First-principles data

- (0001)-oriented AlN with a surface that is 2×2 reconstructed with N adatoms and otherwise covered by adsorbed hydrogen, reaction SiH3* + H* → SiH4(g) (recombinative desorption) at an adatom and the nearest rest atom (N-SiH3 and Al-H), 1.00 nm² supercell: HSE06-D3(BJ)//r2SCAN+rVV10 (remark: r2SCAN+rVV10 missed its lab check on barriers) forward reaction barrier, Ea,fwd 2.93 eV, backward barrier from the adsorbed products 0.03 eV, overall reaction barrier, maximum energy rise from any state to a subsequent state, including product desorption 3.60 eV
- ZnO (zinc oxide) (space group P6_3mc), wurtzite phase, tensile loading in the [2-1-10] direction under 8 GPa constant confining pressure, remaining stresses relaxed, stress and strain measured from the hydrostatically compressed state: r2SCAN (remark: on a k-mesh that may miss the band edges) calculated Eg at 0% strain in tension 1.30 eV, calculated Eg at 1% strain in tension 1.29 eV, calculated Eg at 2.5% strain in tension 1.27 eV, calculated Eg at 5% strain in tension 1.27 eV, calculated Eg at 7.5% strain in tension 1.27 eV, calculated Eg at 10% strain in tension 1.31 eV
- interstitial H in amorphous In-Sn-Zn oxide (In:Sn:Zn = 1:1:1), mean over sites: DD-PBE0 (remark: a learned potential made the glass; not checked against measurements; some of its traps are shallow in r2SCAN, and may ionise in a larger cell) (+/−) transition level below the conduction band -0.58 eV, CTL (+1/-1) depth from the CBM, including any downhill hop at each charge -0.61 eV
- the reaction Zr(CH3O)(MeCp)2(CH3)(g) + 25/6 Al(CH3CH(CH2)CH3)3(g) → ZrAl3(s) + 7/6 Al(MeCp)(g) + cyclo[C(CH2)CHCHCHCH](g) + 25/4 CH3CH(CH3)CH3(g) + 25/4 CH3C(CH2)CH3(g) + CO(g) + 35/12 H2(g): optB88-vdW//rev-vdW-DF2 (remark: this method missed its lab check, putting depositions too far uphill) electronic reaction energy ΔEr 6.51 eV, ΔrG at 200 °C, pi = 1 bar for every gas -3.83 eV, ΔrG at 300 °C, pi = 1 bar for every gas -5.76 eV, ΔrG at 400 °C, pi = 1 bar for every gas -7.67 eV
- gas-phase dissociation LaEt2(OH) → LaEt2 + OH: B2GP-PLYP-D3(BJ)//ωB97X-D3(BJ) (remark: not checked against measurements) dissociation energy at 0 K 5.36 eV
- alpha-alumina, rhodium substituting for aluminum, -2 charge state, S = 1, near-C3 symmetry: HSE06 sum of Al atomic spin populations 0.00 electrons, sum of O atomic spin populations 0.37 electrons, sum of Rh atomic spin populations 1.63 electrons
- bare InP(110), Mo atom (bonded to 2 O and 2 Cl, and to P of the surface) of intact adsorbed MoO2Cl2, coverage 0.68 per nm²: r2SCAN on r2SCAN+rVV10 geometries ground-state QTAIM charge of Mo 2.31 e
- α-quartz silica, aluminum substituting for silicon next to an interstitial potassium atom, charge +1, spin 1/2, about C1 symmetry, nucleus: K with 8 O at 2.42 to 3.09 Å, part of the defect, 3.24 Å from the atom with the most spin: DD-PBE0 on HSE06 geometries (remark: HSE06, which gave the structure, may spread the hole too far) e²qQ/h of ³⁹K -5.94 MHz, local spin population from Voronoi analysis -0.001 electrons